ScCo4In [F-43m, cubic] by DFT (r2SCAN) -> reflectivity at 450 nm 54 %, reflectivity at 550 nm 55 %, reflectivity at 633 nm 60 %, reflectivity at 650 nm 60 %